* La6AlInC2 in Fm-3m: SevenNet-0 (machine-learned potential) (remark: doubtful: the cell and its end members may not have kept one structure) energy of mixing from La3AlC and La3InC in the Pm-3m structure -1.473 meV/atom